With DFT-r2SCAN, we obtain for NbS (space group P-6m2) (remark: not checked against measurements) a PDOS_Nb-p(EF)/ΣPDOS(EF) of 1 %, a PDOS_Nb-d(EF)/ΣPDOS(EF) of 87 %, a S-s fraction of the projected DOS at the Fermi energy of 1 %, a PDOS_S-p(EF)/ΣPDOS(EF) of 7 % and a PDOS_S-d(EF)/ΣPDOS(EF) of 4 %.
With DFT-r2SCAN, we obtain for the Ir_Ga defect in CuAu-type InGaAs2 (N↑ − N↓ equivalent to 1 μB at q = +1 and 2 μB at q = 0) (remark: the spin is unsure; one charge would lose its carrier to a band; this method missed its lab check) a (+/0) defect level above the top of the valence band of 0.32 eV and a (+/0) defect level below the bottom of the conduction band of -0.02 eV.
With rev-vdW-DF2, we obtain for Cu(CH3CH(CH3)NC(CH3)NC(CH3)CH3) adsorbed on Cu(111) (remark: this method missed its lab check) a formation energy referenced to solid Cu and gas-phase CH4, NH3 and H2 of 6.78 eV.
With DFT-r2SCAN, we obtain for an interstitial Mg atom in normal-density a-SiO2 generated by bond switching (charge state +2, EF at midgap, averaged over the lowest-energy site of each cell) (remark: not checked against measurements; the glass is a bond-switching model) an E_sol vs. bulk Mg of -0.05 eV and a dissolution energy with respect to a free Mg atom of -1.76 eV.
With a collision-limit estimate on ωB97M(2)//PBE0-D3(BJ), we obtain for the gas-phase reaction SiMe3(CF3) → SiMe3 + CF3 (remark: not checked against measurements) an upper bound on log10(k∞/s⁻¹) at 200 °C of -24.3, an upper bound on log10(k∞/s⁻¹) at 300 °C of -16.7 and an upper bound on log10(k∞/s⁻¹) at 400 °C of -11.3.
Calculations on Ge migration by the vacancy mechanism in zinc-blende GaAs (space group F-43m) (path: the lowest for long-range travel, on Ga's site, paired with a vacancy of Ga, charge -2) with DFT-r2SCAN yield a barrier height for migration of 2.22 eV.
Calculations on an interstitial O2 molecule in amorphous In-Ga-Zn oxide (In:Ga:Zn = 4:1:1) (site: beside a void, form at q = 0: triplet O2, metal bonds: none on either O) with DFT-HSE06 (remark: a learned potential made the glass; not checked against measurements, and a related check on crystals missed; one site in one model) yield a (0/2-) defect level below the bottom of the conduction band of 0.54 eV, a (0/-) defect level below the bottom of the conduction band of 0.40 eV and a (-/2-) defect level below the bottom of the conduction band of 0.69 eV.
With r2SCAN+rVV10//rev-vdW-DF2, we obtain for SiClI(a) → SiCl(a) + I(a) on the Si-terminated (110) face of Mo3Si (remark: the same calculation in rev-vdW-DF2 missed its lab check) a forward activation barrier from the adsorbed reactant of 0.19 eV.